First-principles data

Sc8ZrP6 (R-3, No. 148), pressurized to 1.5 GPa by PET-OMAD-S (machine-learned potential) → isotropic shear modulus μ (Hill approximation) 43.68 GPa, isotropic Young's modulus in the Voigt–Reuss–Hill (VRH) scheme 110.8 GPa, C11 136.2 GPa, C12 57.83 GPa, C13 54.99 GPa, C33 114.3 GPa